Calculated properties

Al2SiO5 [C2/c] by DFT (r2SCAN) => net moment 0.00 μB/atom
cubic cesium potassium lead chloride (CsKPbCl$_6$) [F$\bar{4}$3m, #216] by HSEsol => net moment 0.00 μB/atom
GdNi8BeSi4 [I4/mcm] by DFT (r2SCAN) (remark: the magnetic order is undecided) => net moment 0.00 μB/atom
cubic tantalum rhodium boride (TaRh$_3$B) [Pm$\bar{3}$m, #221] by DFT (r2SCAN) => net moment 0.00 μB/atom